Computed values

## O vacancy near the interface of amorphous Al2O3 on bixbyite In2O3(001), 7.3 Å into the bixbyite In2O3 from interface 1, total charge 0, reaction: the O vacancy + H2 → 2 H on its cations
HSE results
remark: one path at one site in one model; an end point may not be fully relaxed; may include a change elsewhere in the stack; not checked against measurements
transition-state energy, ETS, with the bare neutral site and H2 in the gas phase as the energy zero: 1.96 eV
formation energy of the final state from the neutral site and gas-phase H2: 0.53 eV

## single vanadium adatom on suspended monolayer InSe without defects
HSE06+rVV10 on r2SCAN+rVV10 geometries results
remark: not checked against measurements; a trap on the path costs more to leave; the highest hop lies on one face, not in the crossing
energy barrier for passing through the monolayer from the landing site: 0.12 eV

## nitrogen at the Σ5 (210)[001] symmetric tilt grain boundary in bcc tungsten, Γ = 1/0.90 atoms/nm²
GGA-PBEsol results
remark: only its sign in r2SCAN was checked against measurements
Rice-Wang change in work of separation per solute atom, solute left in its as-cleaved position (negative if embrittling): -0.74 eV

## the reaction MoH2(Cp)* → MoH(Cp)* + H* on Si-terminated Mo3Si(110)
RPBE//rev-vdW-DF2 results
activation barrier relative to the adsorbed reactant: 0.14 eV